Computed values

r2SCAN meta-GGA gives the Ti-Cl pair (Ti on Ru's site and Cl off-centre on a vacant Ru site) in Ru (space group P63/mmc) (96-site supercell, 2.30 Å apart, on lattice sites 2.65 Å apart, sharing 2 host neighbours, Cl beside 2 Ru) a change in the relaxation volume on pairing of -0.2 Å³, a largest displacement of a host atom of 0.07 Å, a Bader charge of Ti of 1.41 e, a shortest Ti-Ru distance of 2.55 Å, a displacement of Ti off the lattice site of 0.17 Å and a Bader charge of Cl of -0.57 e. r2SCAN molecular dynamics gives the recoil ejection of H from the surface of Si(110)–H (one H per top Si atom) modified by 4.8 nm⁻² of added H (kick along the outward normal to the H atom, which has 1 H-Si bond to the surface and is outermost, 1.25 nm² cell at 0 K, one trajectory after a recoil of 4.049 eV) a greatest force pulling the H back of 3.06 eV/Å, a rise of the H at the greatest force of 0.62 Å, an angle of its flight from the normal (as the H comes clear) of 29 degrees, a kinetic energy of its lateral motion (as the H comes clear) of 0.06 eV, a kinetic energy of the slab (as the H comes clear) of 0.07 eV and a largest displacement in the slab (as the H comes clear) of 0.22 Å. HSE06 hybrid DFT predicts that the H–Sc complex (H_i–Sc_Hf) in ferroelectric orthorhombic hafnium oxide (charge -1, spin 1/2, about C1 symmetry, nucleus: Hf with 7 O at 2.05 to 2.30 Å and 1 H at 2.32 Å, 2.32 Å from the atom with the most spin) (remark: hardly checked against measurements for such a metal; this charge is never the stable one; the electron may be partly the host's own; the orbital term is left out, and may be large; the isotropic part lacks core polarization) has an isotropic ¹⁷⁷Hf hyperfine coupling a of -9.97 MHz and an axial ¹⁷⁷Hf hyperfine coupling b (A∥ = a + 2b) of 2.99 MHz. DD-PBE0 on r2SCAN geometries gives an interstitial metal impurity, Sn, in hydrogenated amorphous Si with 10 at.% H (mean over cells' lowest sites) (remark: not checked against measurements; a learned potential made the glass; a charge between them is left out, as it didn't stay on the guest) a transition level above valence band (+2/0) of 0.42 eV. HSE06 on r2SCAN+rVV10 geometries predicts that O-doped wurtzite Al0.75Sc0.25N with O on 6.25% of anion sites and charge-compensating vacancies on 2.08% of cation sites ((0001) film at -3% biaxial strain, one quasi-random Al35Sc12N45O3 cell, uniform polarization reversal through the layered hexagonal structure) (remark: not checked against measurements) has a switching barrier of 505.5 meV per formula unit. optB88-vdW//rev-vdW-DF2 predicts that chlorine adatom on Si-terminated NiSi2(111) bearing 8.7 preadsorbed chlorine atoms per square nanometre (1.15 nm² cell) (remark: the same calculation in rev-vdW-DF2 missed its lab check on clean surfaces; the surface itself rearranges; the layer rearranges into a higher form than its reference, and a lower one may exist) has an adsorption energy (negative if bound) of -2.29 eV and a change in adsorption energy from the clean surface (positive if weaker) of 1.28 eV. binary-encounter-Bethe (BEB) theory on G0W0 levels//ωB97X-D3(BJ) predicts that gaseous GeCl2(PH3) (name: dichloro(phosphine)germanium) (remark: this method missed its lab check) has a peak total electron-impact ionization cross section of 16.2 Å². r2SCAN+rVV10//rev-vdW-DF2 predicts that HCl adsorbed on Ru/Si-terminated CsCl-type RuSi(110) precovered with 6.2 P per nm² (0.97 nm² cell) (remark: the same calculation in rev-vdW-DF2 missed its lab check on clean surfaces; it binds differently on the clean surface) has a change in adsorption energy from the clean surface (positive if weaker) of 0.03 eV. DFT-LDA gives 4-layer GaS with AbbA CaaC AbbA BccB stacking (sites lettered from the bottom, anions in capitals) (remark: not checked against measurements) a valence band maximum relative to the vacuum above of -5.826 eV and a conduction band minimum relative to the vacuum above of -4.225 eV. HSE06-D3(BJ)//r2SCAN+rVV10 gives the etch step (*Ge)2(*GeH)Ge(OH) + H2O(g) + H2O(g) → (*Ge)(*GeH)Ge(OH)2 + *GeH + H2O(g) (H2O breaking the Ge-Ge back bond, with a second H2O as the proton's relay) on Ge(100)-(2×1), with one H on each dimer atom (1.28 nm² cell) (remark: its k-points omit Γ, so the gap may be too wide) a calculated gap of the thin slab with its surface states (before the step) of 1.75 eV, a highest occupied level of the slab (before the step, relative to vacuum) of -5.12 eV, a lowest unoccupied level of the slab (before the step, relative to vacuum) of -3.37 eV, a calculated gap of the thin slab with its surface states (at the transition state) of 1.63 eV, a calculated gap of the thin slab with its surface states (after the step, with any gaseous product gone) of 1.75 eV and a highest occupied level of the slab (after the step, with any gaseous product gone, relative to vacuum) of -5.26 eV. CCSD(T)//ωB97X-D3(BJ) gives the gas-phase dissociative ionization e⁻ + TaCl3(NMe2) → TaCl3 + NMe2⁺ (rearranged) + 2 e⁻ (remark: not checked against measurements; a ground state's spin is unsure) a thermochemical threshold energy at 0 K of 9.55 eV. HSE06 ΔSCF on r2SCAN+rVV10 geometries gives a C atom (bonded to N and 2 C; C-N 1.35 Å, C-C 1.40 to 1.41 Å) of intact adsorbed benzotriazole on hydroxylated anatase TiO2(001) at a terminal OH coverage of 4.7 nm⁻² (coverage 0.78 per nm²) (remark: its lab check passed, but had no case like this; the real surface's full reconstruction is left out) a core-level C 1s binding energy (from the vacuum level of the adsorbate-free surface, calibrated to one measured line) of 291.85 eV.